LAK on r2SCAN geometries predicts that an O atom (bonded to 2 In and 2 Zn; 2.91 Å from the defect) at an O vacancy holding one H (charge -1; as H on metal; the missing O was bonded to 1 In and 2 Zn; nearest metals Zn at 1.8 Å, Zn at 2.0 Å, In at 2.1 Å, In at 3.3 Å and Ga at 3.4 Å) in amorphous InGaZnO_x (In/Ga/Zn molar ratio 3/1/2) (remark: such values missed their lab check; a learned potential made the glass; it may ionize in a larger cell; metals trap two of the electrons, and in HSE06 such forms are almost never as stable as charge +1) has a ¹⁷O C_Q of 2.57 MHz.